Computed values

## cesium ozonide (CsO3) (P21/c, No. 14), (0 0 1)-oriented surface, film thickness 7.7 Å
PBEsol results
remark: doubtful: the cells may differ in a second way, such as a distortion that only some of them made, so their differences needn't come from the stated change
surface energy per unit area: 0.08 J m⁻²

## CdLaPd(10-10) surface (P-62m, No. 189), film thickness 13.2 Å
r2SCAN results
mean distance to the closest neighbouring atom: 2.904 angstrom
film thickness measured between the outermost atomic centers: 11.75 angstrom
shortest interatomic distance: 2.794 angstrom

## CdNa2S3SeSi (Cm, No. 8)
HSEsol results
V/N: 21.0 Å^3/atom

## GaIn7Se8, neutral indium vacancy (site 1 of 3) in a sheet, 32-atom host supercell
r2SCAN results
remark: doubtful
work function Φ: 5.44 eV

## AgAl3CuPt (Pmm2, No. 25)
r2SCAN-L results
near-Fermi-level density of states (DOS, window half-width ≈ 0.4 eV): 0.399 states/eV per atom

## Cs2NaAuF6 (I4/mmm), O substituting for F (6-fold site), 1 in 18
WC results
total magnetization of the cell: 1 Bohr magnetons
max. atomic spin moment ms: 0.702 Bohr magnetons

## Ca2RhZn3 (R-3m, No. 166), neutral rhodium vacancy, 24-atom host supercell
WC results
near-Fermi-level density of states (DOS, window half-width ≈ 0.4 eV): 0.571 states/eV per atom

## GaInPd2Ti2 (P-6m2, No. 187), neutral indium vacancy, 36-atom host supercell, chemical potentials taken from the elemental phases
r2SCAN+SOC results
ΔEf: 1.32 eV